Computed values

crystal, symmetry, system, method, average volume per atom [Å³ per atom]
Sc3Y2Ga2N7, "R3m, rhombohedral", "biaxial ε∥ = -2.4%, (0001) plane", DFT-r2SCAN, 11